Calculated properties

Crystal & Symmetry & System & Method & Result & lab value \\
\hline
tetragonal BaAlGe$_{3}$ & No. 107 & spin-orbit: if heavy & anisotropic Eliashberg theory in r2SCAN & superconducting temperature by anisotropic Eliashberg theory in r2SCAN, with any correction for spin-orbit coupling 1.8 K & - \\
hexagonal AlSi$_{2}$C$_{2}$N & No. 186 & - & evGW0 & calculated band gap 4.39 eV & - \\
ZnTeO3 & Pnma & - & r2SCANh & calculated least direct gap 4.56 eV; calculated band gap with spin-orbit coupling 4.38 eV; density 6.57 g/cm³; energy above competing phases 71 meV/atom & ZnTeO3 (Pbca): density = 5.31 g/cm³ (experimental, not X-ray density) \\
monoclinic gadolinium oxide & No. 12 & - & r2SCAN, with HSE06's ε∞ & highest vibration at Γ, with the longitudinal shift 621 cm⁻¹ & - \\
triclinic W$_{3}$Si$_{2}$O$_{13}$ & No. 1 & - & r2SCAN+U & volume 14.4 Å³ per atom & - \\
AlB2-type yttrium diboride & No. 191 & - & r2SCAN meta-GGA & root-mean-square Fermi velocity 6.63 10⁵ m/s; plasma frequency along a 5.40 eV; plasma frequency along b 5.40 eV; plasma frequency along c 4.78 eV & - \\
MgBeSe2 & I-42d & temperature: 300 & Boltzmann equation in the hybrid HSE06 & mean lattice thermal conductivity at 300 K by the Boltzmann equation in HSE06 19.19 W/(m K); lattice thermal conductivity in its worst direction at 300 K by the Boltzmann equation in HSE06 17.34 W/(m K); ratio of the best direction's lattice thermal conductivity to the worst's at 300 K by the Boltzmann equation in HSE06 1.16; mean width of the phonons, as a share of their frequency, at 300 K by the Boltzmann equation in HSE06 0.59 %; share of the lattice thermal conductivity that is tunnelling between modes at 300 K by the Boltzmann equation in HSE06 0.75 % & - \\
rhombohedral KNaLiAs & No. 160 & - & DFT (PBEsol) & volume 25.8 Å³ per atom & - \\